Calculated properties

rev-vdW-DF2 gives a (010) film of Al2Cu (about 8 Å thick ({110} on the underlying cubic axes)) a work function of 4.3 eV.
r2SCAN+SOC predicts that the (101) surface of ScPd5Zn4 (P4/mmm) (9.3 Å film) has a work function of 4.2 eV.
PBEsol gives the (110) surface of W2PtPd3 (Pmm2) (4.5 Å film) a work function of 5.1 eV.
r²SCAN predicts that the (100) surface of Sr2FeMoO6 (I4/m) (11.0 Å film) (remark: doubtful) has a work function of 4.0 eV.
r2SCAN+D3(BJ)-ATM+SOC predicts that the (10-10) surface of Ta2IrAl3 (P63/mmc) (4.4 Å film) has a work function of 4.0 eV.
rev-vdW-DF2 predicts that the (001) surface of monoclinic C3 Hf2 Mo2 (C2/m) (15.6 Å thick film) has a work function of 3.8 eV.
HSE06 predicts that the (110) surface of tetragonal Mn3 Nb2 Ta1 (P4/mmm) (8.6 Å thick film) has a work function of 4.6 eV.
HSE06 predicts that the (110) surface of monoclinic In1 Pd2 (C2/m) (7.4 Å thick film) has a work function of 4.2 eV.